Calculated properties

crystal	symmetry	functional	result
Cs2Se2O7	P21	r2SCAN meta-GGA	magnetization M 0.0 μB per atom
CuAsSe2	P3m1	r2SCAN+rVV10	cell volume per atom 21 Å³/atom
Ru2Cd2O7	Fd-3m	r2SCAN meta-GGA	highest magnetic moment on any atom 1.34 Bohr magnetons; saturation magnetisation μ_0M_s 0.00 T; magnetic energy difference ΔE = E_other − EFM (lowest-energy other order) -129 meV per magnetic atom
Sr5GeP2	P21/c	r2SCAN meta-GGA	cell volume per atom 33 Å³/atom
Ce2CoSe4	P21	r2SCAN meta-GGA	density ρ 5.83 g cm⁻³; energy relative to competing phases 49 meV/atom; energy of cohesion 4.88 eV atom⁻¹
RuCrSmSrO6	P21	r2SCAN meta-GGA	density ρ 6.91 g cm⁻³; energy relative to competing phases 37 meV/atom
Ga2Ni4MnLi	Pmmm	r2SCAN meta-GGA	density ρ 7.69 g cm⁻³; energy relative to competing phases 88 meV/atom; energy of cohesion 3.90 eV atom⁻¹; electronic density of states at the Fermi level N(EF) 0.39 per eV per atom
Co6Y5CaC6	P-4m2	r2SCAN meta-GGA	magnetization M 0.0 μB per atom
RhSbSe3	Pnma	vdW-DF3-opt2	formation enthalpy -0.4 eV atom⁻¹
RhV6Hf	P1	r2SCAN meta-GGA	formation enthalpy -0.2 eV atom⁻¹
Mo2CoAs3	P63/mmc	r2SCAN+rVV10	calculated energy gap 0.0 eV
W2Cr2O9	C2/c	HSE06 hybrid DFT	calculated energy gap 1.5 eV